{"formula": "wurtzite AlN", "case": "antisite N on the Al sublattice, total magnetic moment 0 μB for q = 0 and 1 μB for q = -1, metastable configuration at q = 0", "xc": "HISS + one-dimensional multiphonon theory with HSE06 coupling", "remark": "a lower electronic state was found; other routes probably dominate; depends on where the coupling is taken; such values missed their lab check badly, and real capture can be far faster", "hole-capture cross section of the -1 charge state at 300 K, direct multiphonon process [cm²]": 8.3e-17}
{"formula": "clean RuAl(110) surface", "case": "surface Al atom (bonded to 6 Ru and 3 Al, and to Ti of the adsorbate; 0.1 Å below the adsorbate-free surface's top heavy atom; one of 2 alike) beside reacted TiBr4 (split into Br3Ti (on Al and Ru) and Br (on Ru)), surface coverage 1.00 nm⁻²", "xc": "r2SCAN on r2SCAN+rVV10 geometries", "remark": "other products may be lower", "ground-state Bader charge of Al [e]": 1.81, "net Bader charge of the core-ionized aluminum atom, core-hole charge included [e]": 0.38}
{"formula": "gas-phase dissociative electron attachment e⁻ + EtCOOH → CH3CHC(O)OH + H⁻", "case": "parent molecule: propionic acid", "xc": "ωB97M-V//ωB97X-D3(BJ)", "remark": "not checked against measurements", "minimum energy thermochemically required for the reaction at 0 K [eV]": 3.16}
{"formula": "zircon-type HfSiO4", "case": "O-site vacancy neighboring interstitial H, charge 0, spin 1/2, about Cs symmetry, nucleus: O with 1 Si at 1.62 Å and 2 Hf at 2.10 to 2.24 Å, 4.41 Å from the atom with the most spin, mean of 2 alike", "xc": "DD-PBE0 on HSE06 geometries", "remark": "this charge is never the stable one", "isotropic ¹⁷O hyperfine constant A_iso [MHz]": -22.0, "anisotropic ¹⁷O hyperfine coupling constant b (A∥ = a + 2b) [MHz]": -2.53, "CQ(¹⁷O) [MHz]": 2.62, "local spin population from Voronoi analysis [electrons]": 0.017}
{"formula": "c-Si", "case": "substitutional Se dopant neighboring a vacancy, charge 0, spin 1, about C3v symmetry, nucleus: Si with 3 Si at 2.35 to 2.37 Å, with the most spin, mean of 3 alike", "xc": "DD-PBE0 on HSE06 geometries", "remark": "the ground state is unsure; the isotropic part lacks core polarization", "Si-29 contact hyperfine constant [MHz]": -216, "axial component b of the ²⁹Si hyperfine tensor (A∥ = a + 2b) [MHz]": -16.9}
{"formula": "polar Pca2₁ phase of HfO2 with 12.5 cat.% Al and compensating vacancies on 3.12% of O sites", "case": "(001)-oriented film at +2% biaxial strain, single Hf28Al4O62 special quasirandom structure", "xc": "r2SCAN+rVV10", "remark": "a more distorted form of the stress-free polar phase is lower", "density ρ [g/cc]": 9.367, "effective frequency of the polar phonons [cm-1]": 269}
{"formula": "Ge(100)-(2×1) with 0.5 ML OH and 0.5 ML H (one of each on every dimer, OH all on one side of the row)", "case": "band of the Ge-O stretch of OH bonded to Ge (2 modes per cell) at the reacting site before the step O-H* + Hf(NEtMe)4 → O-Hf(NEtMe)3* + HNEtMe, cell covering 1.3 square nanometres", "xc": "rev-vdW-DF2", "average bond length for the stretching mode [Å]": 1.823}
{"formula": "gas-phase dissociative ionization e⁻ + MoMe3 → MoMe2 + CH3⁺ + 2 e⁻", "xc": "B2GP-PLYP-D3(BJ)//ωB97X-D3(BJ)", "remark": "not checked against measurements", "minimum energy thermochemically required for the reaction at 0 K [eV]": 12.26}
{"formula": "H diffusion along the coincidence interface of Rh(111) with Al-terminated α-Al2O3(0001)", "case": "matched at 3:1 surface cells, rotated by 30°, Al2O3 strained by -2.2% and -2.2%", "xc": "PBEsol", "remark": "the same calculation in r2SCAN missed its lab check; an idealized interface; the cell's two interfaces act on each other across the thin layer", "barrier to interstitial diffusion of H along [-101] [eV]": 0.31, "barrier to interstitial diffusion of H along [1-21] [eV]": 0.31}
{"formula": "gas-phase dissociative ionization e⁻ + MoO2Cl2(OMe2) → MoOCl2(OMe2)⁺ + O + 2 e⁻", "xc": "r2SCAN-D4//ωB97X-D3(BJ)", "remark": "not checked against measurements", "minimum energy thermochemically required for the reaction at 0 K [eV]": 13.22}
{"formula": "(11-25)[1-100] symmetric tilt GB in hcp Os", "xc": "r2SCAN + Landauer transport", "remark": "this method missed its lab check; may not be converged", "RA [fΩ m²]": 0.883, "mean electron reflectivity [%]": 56.7, "Landauer conductance per unit area [×10¹⁵ S/m²]": 0.6421}
{"formula": "HfF4(100) with a single HfF4 unit added", "case": "reaction Hf* + 4 F* + 2 PMe3(g) → HfF4(PMe3)2(g) at the added Hf atom (originally bonded to 6 F), simulation cell with a 1.52 nm² cross-section parallel to the surface", "xc": "ωB97M-V//r2SCAN+rVV10", "remark": "not checked against measurements", "ΔE_rxn per atom removed (overall reaction) [eV]": 0.47}
{"formula": "Si–Si scission by aqueous NH4⁺/HF2⁻ in Si(OH)3-SiH3 (Si cluster model)", "case": "1 M pre-complexed etchant, +3 explicit H2O, associative route", "xc": "ωB97M-V/SMD//B3LYP-D4", "remark": "this method missed its lab check", "gas-phase electronic term ΔE‡_gas of the Gibbs energy of activation at 25 °C [kJ mol⁻¹]": 30.1, "continuum solvation component of the Gibbs free energy barrier at 25 °C [kJ mol⁻¹]": -16.1, "zero-point vibrational energy (ZPVE) contribution to the Gibbs energy of activation at 25 °C [kJ mol⁻¹]": 6.6, "ΔH‡_thermal (25 °C, excl. ZPE) [kJ mol⁻¹]": -1.8, "activation entropy term −TΔS‡ at 25 °C [kJ mol⁻¹]": 54.9}
{"formula": "CHNC adsorbed on Si-terminated IrSi(011) (axes b < a < c)", "xc": "rev-vdW-DF2", "Bader charge on the adsorbate (net) [e]": -0.86, "ΔWF on adsorption, 1.57 nm² per adsorbate [eV]": -0.04, "largest harmonic frequency of the adsorbed species [cm-1]": 3043}
{"formula": "zinc–oxygen bond breaking in Zn(OH)(H2O)2–OIn(OH)2(H2O) on reaction with HF in water (cluster model of an oxide of indium, gallium, zinc or tin, for example IGZO or ITO)", "case": "with 3 extra explicit water molecules and 1 M etchant, route where the new group first attaches to the metal", "xc": "r2SCAN-D4/SMD//B3LYP-D4", "remark": "this method missed its lab check; includes the metal's uptake of water; the metal may hold too few waters; forms with a further bridge, which can be much lower, were left out", "Gibbs energy change ΔG for forming the prereaction complex from the separated reactants at 25 °C [kJ mol⁻¹]": -27.1, "Gibbs free energy change at 25 °C from the separated reactants to transition state 1 (Zn-F bond-forming step) [kJ mol⁻¹]": -20.1, "intermediate free energy referenced to the free reactants (bond not yet broken, entering group other than water bonded to the metal, 25 °C) [kJ mol⁻¹]": -46.1, "free energy of the second transition state (Zn–O bond breaking) relative to the isolated reactants at 25 °C [kJ mol⁻¹]": -11.5, "G_rel of the product complex (25 °C, reference: infinitely separated reactants) [kJ mol⁻¹]": -22.0}
{"formula": "LaNiZn", "sg": "#189", "case": "r2SCAN-optimized geometry", "xc": "PBEsol + Boltzmann transport with a constant mean free path", "remark": "not checked against measurements", "transverse orbital magnetoresistance Δρ/ρ at Bλ = 100 T nm (averaged over three axes) [%]": 2.8, "transverse orbital magnetoresistance Δρ/ρ at Bλ = 1000 T nm (averaged over three axes) [%]": 56, "longitudinal orbital MR (three-axis average, field × mean free path = 100 T nm) [%]": 1.6, "longitudinal orbital MR (three-axis average, field × mean free path = 1000 T nm) [%]": 26}
{"formula": "amorphous SiC:H dielectric whose H atomic fraction is 42% (represented by Si40C44H60)", "case": "reaction Si-Si + H2 → Si-H + H-Si of one molecule with one Si-Si bond, lowest obtained in a survey of bonds of the same type", "xc": "r2SCAN+rVV10", "remark": "this method missed its lab check on reaction energies; the glass is a bond-switching model", "energy of the product minus that of the free molecule plus the empty glass [eV]": -0.83}
{"formula": "reaction Ru(chd)(CO)3* + O* → Ru(cyclo[CH2CHCHCHCHCH])(CO)3* + OH* on Ru(10-11)", "case": "chd: 1,3-cyclohexadiene", "xc": "harmonic transition-state theory on optB88-vdW//rev-vdW-DF2", "remark": "the same calculation in rev-vdW-DF2 missed its lab check on barriers; a lower path, on which other bonds change too, may exist", "lg(kf/s⁻¹) at 200 °C, site-normalised, unit coverages": -3.0, "lg(kf/s⁻¹) at 300 °C, site-normalised, unit coverages": -0.3, "lg(kf/s⁻¹) at 400 °C, site-normalised, unit coverages": 1.7, "log10 of the reverse rate coefficient in s⁻¹ per surface site at 300 °C, for unit coverages of the reacting species": 0.2}
{"formula": "Si-CH3-terminated amorphous SiO2 (4.1 groups per nm²)", "case": "tricarbonyl(trimethylenemethane)ruthenium adsorbed, 1.45 nm² supercell, gas pressure 10 Pa", "xc": "transition-state theory on optB88-vdW//r2SCAN+rVV10", "remark": "not checked against measurements; one patch of a glass that a learned potential made; the slab may have a lower form", "base-10 logarithm of the equilibrium fractional coverage of the intact adsorbate at 250 °C, without reactions": -6.8}
{"formula": "unsupported 3-cation-layer (001) slab cleaved from ferroelectric o-HfO2 (Pca21)", "case": "polarization along c, 1 F⁻ adsorbed on the positive surface and 1 O replaced by F on the negative surface per 26 Å² cell", "xc": "one-shot HSE06 on r2SCAN+rVV10 orbitals and geometries", "remark": "not checked against measurements; the k-mesh can miss a band edge", "ionisation energy of the positively polarised face [eV]": 6.89, "ionization potential of the negatively polarized surface [eV]": 8.26, "electron affinity (positive polarization face) [eV]": 2.01, "EA (negative polar face) [eV]": 3.38, "theoretical band gap Eg (counting any surface states) [eV]": 4.88}
{"formula": "Al adatom on a D0_22-structured Al3Ti(103) slab terminated by Al atoms", "case": "unreconstructed surface, lowest-energy termination", "xc": "PBEsol", "remark": "the same calculation in r2SCAN missed its lab check on pure metals' adatoms; this ideal face wouldn't be stable in equilibrium", "migration energy Em for motion along [010] [eV]": 0.74, "Em (⊥ [010]) [eV]": 0.97}
{"formula": "Ni3Si", "sg": "Pm-3m", "case": "N trapped at a vacancy of Si, N next to 1 Si and 4 Ni, including the vacancy's formation, N taken from NH3 with release of H2, removed Si referred to the pure element", "xc": "RPBE on rescaled r2SCAN geometries", "remark": "not checked against measurements", "solution energy without ZPE correction [eV]": 5.38, "solution energy including r2SCAN zero-point energy [eV]": 4.99}
{"formula": "wurtzite Al0.67Sc0.33N with 16.7% Lu on the cation sublattice", "case": "0 GPa, Al24Sc16Lu8N48 quasirandom supercell, single configuration", "xc": "r2SCAN+rVV10", "c-axis longitudinal speed of sound under open-circuit conditions [km s⁻¹]": 6.89}
{"formula": "solid In(iPr-guan)3", "case": "crystal of discrete molecules packed in P-1, 2 f.u. in the primitive cell", "xc": "PBE0-D4//rev-vdW-DF2", "remark": "the same calculation in rev-vdW-DF2 missed its lab check on differences between like compounds; melting and decomposition are ignored; this method overstates metal-organics' vapor pressures, on average over tenfold", "base-10 logarithm of the vapor pressure in Pa at 25 °C": -2.1, "base-10 logarithm of the vapor pressure in Pa at 150 °C": 3.9, "base-10 logarithm of the vapor pressure in Pa at 200 °C": 5.4, "base-10 logarithm of the vapor pressure in Pa at 250 °C": 6.6, "equilibrium sublimation temperature at p = 1 Torr [K]": 376}
{"formula": "an isolated pair of neutral B and Si atoms", "case": "lowest electronic state found, classical scattering by the repulsive part of the potential, by centre-of-mass energy", "xc": "scalar-relativistic PBE0", "remark": "not checked against measurements", "momentum-transfer cross section at 100 eV [Å²]": 1.72, "momentum-transfer cross section at 300 eV [Å²]": 0.833, "momentum-transfer cross section at 1000 eV [Å²]": 0.335, "momentum-transfer cross section at 3000 eV [Å²]": 0.113}
{"formula": "amorphous InGaZnO_x (In/Ga/Zn molar ratio 4/2/3)", "case": "In atom (with a share of the trapped electrons; neighbours O at 2.06, 2.11, 2.22 and 2.36 Å; nearest metal In at 2.72 Å; 3.79 Å from the defect) at interstitial H (charge -1; as a hydroxyl; nearest metals Zn at 2.4 Å, Ga at 2.5 Å, Zn at 3.0 Å, In at 3.2 Å and Ga at 3.3 Å)", "xc": "r²SCAN", "remark": "such values missed their lab check, which had only other elements; a learned potential made the glass; it may ionize in a larger cell; metals trap two of the electrons, and in HSE06 such forms are almost never as stable as charge +1; includes a lasting rearrangement of the glass", "C_Q(¹¹⁵In) [MHz]": -218, "asymmetry ηQ of the quadrupole coupling tensor": 0.72}
{"formula": "Ni substituting for Al at the asymmetric 52.2° grain boundary (3 -4 0)/(2 -11 10) (Σ75) in CsCl-type NiAl", "case": "lowest arrangement found, 3.25 antisite atoms per nm²", "xc": "r2SCAN + Landauer transport", "remark": "this method missed its lab check on pure metals' clean boundaries; includes any change in the boundary's own structure; may depend on the cell's size; may not be converged", "RA_doped − RA_clean [fΩ m²]": 0.030}
{"formula": "reaction Ti(CH3CH(CH3)O)4* + H* → Ti(CH3CH(CH3)O)3* + CH3CH(CH3)OH* on Al-terminated γ-TiAl(110)", "xc": "RPBE//rev-vdW-DF2", "activation barrier with respect to the separately adsorbed reactants [eV]": 1.72}
{"formula": "the reaction H2* → 2 H* on Mo(110) precovered with 2.3 (Cp) per nm²", "case": "1.75 nm² cell", "xc": "harmonic transition-state theory on RPBE//rev-vdW-DF2", "remark": "an adsorbed state may be short-lived", "base-10 logarithm of the forward reaction rate constant in s⁻¹ at 200 °C": 13.0, "base-10 logarithm of the forward reaction rate constant in s⁻¹ at 300 °C": 13.1, "base-10 logarithm of the forward reaction rate constant in s⁻¹ at 400 °C": 13.1}
{"formula": "alpha-Al2O3", "sg": "R-3c", "case": "Si on Al's site next to interstitial H, charge -1, spin 1/2, about C3 symmetry, nucleus: Al with 6 O at 1.78 to 1.99 Å, 3.94 Å from the atom with the most spin, mean of 3 alike", "xc": "PBEsol on HSE06 geometries", "remark": "the isotropic part lacks core polarization", "a_iso(²⁷Al) [MHz]": 8.44, "²⁷Al anisotropic hyperfine constant b (A∥ = a + 2b) [MHz]": 0.49}
{"formula": "polar orthorhombic HfO2 (space group 29) with a cation-site Ti fraction of 18.8%", "case": "no applied stress, one quasirandom Hf26Ti6O64 supercell, single-domain homogeneous reversal by way of the T phase (P4_2/nmc)", "xc": "PBEsol", "remark": "not checked against measurements; the tetragonal structure is distorted", "transition-state energy for polarization switching, relative to the initial polar state [meV per formula unit]": 59.1, "E_reversed − E_initial (dopants fixed in place) [meV per formula unit]": -1.6, "half the switched polarization along c [μC/cm2]": 54.3}
{"formula": "wurtzite Al0.75Sc0.25N with 16.7% La on the cation sublattice", "case": "Al28Sc12La8N48 SQS (one configuration), (0001) film strained biaxially by +2%, homogeneous +P to -P or reverse switching through the layered hexagonal structure", "xc": "LDA", "remark": "the same calculation in r2SCAN+rVV10 missed its lab check; real films switch at far lower fields", "ideal coercive field from the steepest point of the switching energy profile, forward [MV/cm]": 18.4, "intrinsic coercive field for backward switching, from the steepest slope of the energy path [MV/cm]": 23.5}